DFT results

The neutral nitrogen self-interstitial in half-Heusler lithium zinc nitride (48-atom supercell, referenced to the pure elements) was studied in GGA-PBE, where its formation energy E_f equals 3.11 eV.
A sheet of PbS was studied in LAK, where its E_vac − E_VBM equals 4.36 eV.